At the r2SCAN+rVV10 level, ZrMgSe3 (P21/m, No. 11) shows a theoretical density of 4.87 g/cc, a ΔE vs. competing phases of 59 meV atom⁻¹ and an energy of cohesion of 4.65 eV atom⁻¹.